Li4Co3OF8 (Cm, #8), under biaxial strain of +2% in the (100) plane, other dimensions fixed by SevenNet-0 (machine-learned potential) -> strain energy 3.512 meV per atom, average of the two in-plane principal stresses (tension taken as positive) 2.714 GPa
Ba4Y2ScInSe10 (Cm) by LDA -> electron effective mass m* 0.43 m0